Calculated properties

We ran r2SCAN on an AuBaMg<sub>2</sub>(001) slab (Cmcm) (film thickness 4.2 Å) and found that its WF is 2.96 eV. We ran r²SCAN+SOC on a neutral aluminum self-interstitial (Al<sub>i</sub>) in ordered In<sub>0.8</sub>Al<sub>0.2</sub>P<sub>0.8</sub>Sb<sub>0.2</sub> (Imm2) (30-atom host supercell, chemical potentials taken from the elemental phases) (remark: doubtful: it includes the strain energy of another functional's geometry) and found that its energy of formation is 3.02 eV. We ran HISS on Y7Ni2TeSe (Imm2) and found that its density of states N(E) averaged over approximately E<sub>F</sub> ± 0.4 eV is 0.608 states/eV per atom and its mixing enthalpy with respect to Imm2 Y<sub>7</sub>Ni<sub>2</sub>Te<sub>2</sub> and Imm2 Y<sub>7</sub>Ni<sub>2</sub>Se<sub>2</sub> is 1.862 meV per atom. When tin replacing tantalum (SnTa) (next to 4 Ga, 8 Ta and 3 Zr) in Ga<sub>2</sub>Ta<sub>3</sub>Zr (Fmm2) (site fraction 1/18) is calculated with HSE06, the energy of substitution is 1.05 eV. When O<sub>7</sub>PSr<sub>2</sub>V (Cm) is calculated with DD-r²SCANH, the calculated largest spacing between adjacent energy levels near the Fermi level is 6.921 eV and the calculated occupied-unoccupied gap is 6.921 eV. When Er substituting for Bi in tetradymite (Bi2Te2S) (R-3m) (1 in 14) is calculated with rVV10, the unit-cell parameter a is 4.331 Å, the c-axis length is 30.24 Å, the average distance from the dopant site to its 6 nearest neighbors is 2.962 Å and the relative change in volume per atom is -0.422 %. When a Cr<sub>4</sub>Mo<sub>3</sub>V<sub>2</sub>(10-10) slab (P-3m1) (film thickness 3.6 Å) is calculated with r2SCAN, the density of states N(E) averaged over approximately E<sub>F</sub> ± 0.2 eV is 1.075 states/eV per atom. We ran PBEsol on a neutral Si vacancy in Tl2MnSiSe4 (I-42m) (32-atom cell) (remark: not the ground state) and found that its total magnetic moment per cell is 16 Bohr magnetons and its largest local magnetic moment (spin contribution) is 4.032 Bohr magnetons. When a Ga<sub>2</sub>MoTi<sub>2</sub>(101) slab (P4/mbm) (film thickness 12.1 Å) is calculated with r²SCAN+SOC, the density of states N(E) averaged over approximately E<sub>F</sub> ± 0.2 eV is 0.643 states/eV per atom. When the (0001) surface of In2Te3 (R-3c) (6.7 Å film) is calculated with PBEsol, the E<sub>vac</sub> − E<sub>CBM</sub> is 4.96 eV. When an Au<sub>2</sub>LaZn<sub>2</sub>(100) slab (I4/mmm) (film thickness 8.2 Å) is calculated with BEEF-vdW, the WF is 3.83 eV. When germanium replacing gallium (GeGa) (site 1 of 2) in AgGa<sub>2</sub>Se<sub>4</sub> (I-4) (site fraction 1/10) is calculated with PET-OMat-S (machine-learned potential), the energy of substitution is 0.07 eV. We ran HSE03 on Ni<sub>3</sub>Pt<sub>3</sub>Ti<sub>2</sub> (Pmmm) and found that its density of states N(E) averaged over approximately E<sub>F</sub> ± 0.4 eV is 0.349 states/eV per atom. We ran HSE06 on gallium replacing zinc (GaZn) (site 2 of 4) in ordered Hg<sub>0.5</sub>Zn<sub>0.5</sub>S<sub>0.75</sub>Te<sub>0.25</sub> (Pm) (site fraction 1/8) and found that its calculated occupied-unoccupied gap is 0.000 eV. When an Au<sub>4</sub>CeZn<sub>2</sub>(100) slab (I4/mmm) (film thickness 10.4 Å) is calculated with rVV10, the WF is 4.77 eV. We ran r²SCAN+D3(BJ) on a two-dimensional crystal of Ga<sub>5</sub>InSe<sub>5</sub>Te (Cm) (1 layer thick) (remark: doubtful) and found that its E<sub>vac</sub> − E<sub>CBM</sub> is 3.71 eV. When Sc5SnBi4 (I4/m) is calculated with r²SCAN+D3(BJ)+SOC (remark: doubtful: it includes the strain energy of another functional's geometry), the ΔE<sub>f</sub> is -0.79 eV atom⁻¹. We ran HSE06 on Na substituting for Sr in Sr2N2I (P-1) (1 in 12) and found that its density of states N(E) averaged over approximately E<sub>F</sub> ± 0.4 eV is 0.265 states/eV per atom. When Al5As2P2Sb (Imm2) is calculated with mTASK (remark: doubtful), the electron effective mass m* is 0.35 m_e. When a neutral missing phosphorus atom (VP) (4-fold site) in AlBP<sub>2</sub> (Pmn2<sub>1</sub>) (32-site supercell) is calculated with r2SCAN, the calculated largest spacing between adjacent energy levels near the Fermi level is 0.418 eV and the calculated occupied-unoccupied gap is 0.212 eV. We ran HSEsol on a CaF<sub>6</sub>Ti(100) slab (C2/m) (film thickness 4.1 Å) and found that its E<sub>vac</sub> − E<sub>CBM</sub> is 3.82 eV. We ran PBEsol on a Ru dopant on a Sn site (Ru_Sn) in stannite-type Cu2HgSnTe4 (1 in 4) (remark: doubtful) and found that its total magnetic moment per cell is 0.164 Bohr magnetons and its largest local magnetic moment (spin contribution) is 0.044 Bohr magnetons. When RbTl2F7 (Cmmm) is calculated with PBEsol (remark: doubtful: two programs disagree under PBEsol), the G<sub>H</sub> is 20.99 GPa, the VRH Young's modulus is 56.15 GPa, the Poisson's ratio from the Hill-averaged bulk and shear moduli is 0.338, the longitudinal acoustic velocity (polycrystalline average) is 3.722 km/s, the isotropic aggregate V<sub>S</sub> is 1.843 km/s and the elastic-constant Debye temperature T<sub>D</sub> is 240.2 K. When the (110) surface of Sc3Zr (P4/mmm) (4.5 Å film) is calculated with HSE06, the WF is 2.83 eV. We ran r²SCAN+D3(BJ) on a neutral S-on-Se antisite (site 5 of 5) in Hf2TaSSe5 (P3m1) (36-atom cell, from the pure elements) and found that its energy of formation is -0.56 eV. When an AuInPd(11-20) slab (R-3m) (film thickness 4.4 Å) is calculated with HSE06 (remark: doubtful: it includes the strain energy of another functional's geometry), the specific surface energy is 0.79 J/m2. We ran r²SCAN+SOC on niobium replacing zirconium (NbZr) in CInZr<sub>3</sub> (Pm-3m) (Nb doping level: 4.17%) and found that its density of states N(E) averaged over approximately E<sub>F</sub> ± 0.4 eV is 0.526 states/eV per atom. When Hf2ZrSnSe8 (P3m1) is calculated with rMS-RPBEl, the calculated largest spacing between adjacent energy levels near the Fermi level is 0.557 eV and the calculated occupied-unoccupied gap is 0.557 eV. We ran r2SCAN on a Pt<sub>3</sub>Ru<sub>2</sub>(10-11) slab (R-3m) (film thickness 9.4 Å) and found that its WF is 5.08 eV. We ran LDA on TiRuP (P-62m) (remark: doubtful: it includes the strain energy of another functional's geometry) and found that its ΔE<sub>f</sub> is -1.09 eV atom⁻¹. When C<sub>2</sub>NbTa<sub>2</sub>W (P3m1) is calculated with HSE06 (remark: doubtful: it includes the strain energy of another functional's geometry), the ΔE<sub>f</sub> is -0.58 eV atom⁻¹. When an ordered Hf<sub>0.5</sub>Zr<sub>2.5</sub>Ru<sub>2</sub>(110) slab (P4/mmm) (film thickness 6.9 Å) is calculated with optB88-vdW, the WF is 4.44 eV.